Within MACE-MPA-0 (machine-learned potential), Mn4Al3Si (space group P4/mmm) (+2.25% biaxial strain in the (001) plane) (remark: without LO-TO splitting) is found to have a highest phonon wavenumber at q = 0 (without LO–TO splitting) of 271 cm⁻¹. HfZrCO (space group P4/mmm) was studied in PET-OMAD-S (machine-learned potential) (remark: without LO-TO splitting), where its highest phonon wavenumber at q = 0 (without LO–TO splitting) equals 546 cm⁻¹.